At the DD-r²SCAN level, the S-Ga pair (S_C–Ga_Si) in 4H-SiC (ground-state configuration in each charge state) (remark: not checked against measurements) shows a lowest principal value of the elastic dipole (positive if it expands the crystal) (charge +1, Fermi level at the valence band top) of 16.4 eV, a middle principal value of the elastic dipole (positive if it expands the crystal) (charge +1, Fermi level at the valence band top) of 19.5 eV and a highest principal value of the elastic dipole (positive if it expands the crystal) (charge +1, Fermi level at the valence band top) of 21.6 eV.
According to r2SCAN, the Li-In pair (Li_i–In_Hf) in baddeleyite-type HfO2 (ground-state configuration in each charge state) (remark: not checked against measurements) has a lowest principal value of the elastic dipole (positive if it expands the crystal) (charge 0) of 2.5 eV, a middle principal value of the elastic dipole (positive if it expands the crystal) (charge 0) of 4.9 eV and a highest principal value of the elastic dipole (positive if it expands the crystal) (charge 0) of 11.2 eV.
At the HSE06 level, La on Al's site next to a vacancy of O in α-Al2O3 (R-3c) (in its lowest form at each charge) (remark: not checked against measurements) shows a lowest principal value of the elastic dipole (positive if it expands the crystal) (charge +2, Fermi level at the valence band top) of 13.3 eV, a middle principal value of the elastic dipole (positive if it expands the crystal) (charge +2, Fermi level at the valence band top) of 18.3 eV and a highest principal value of the elastic dipole (positive if it expands the crystal) (charge +2, Fermi level at the valence band top) of 41.9 eV.
According to DD-r²SCAN, the Ti-O pair (Ti_Al–O_N) in wurtzite AlN (P63mc) (ground-state configuration in each charge state) (remark: not checked against measurements) has a lowest principal value of the elastic dipole (positive if it expands the crystal) (charge -1, Fermi level at the valence band top) of 1.3 eV, a middle principal value of the elastic dipole (positive if it expands the crystal) (charge -1, Fermi level at the valence band top) of 15.8 eV and a highest principal value of the elastic dipole (positive if it expands the crystal) (charge -1, Fermi level at the valence band top) of 16.3 eV.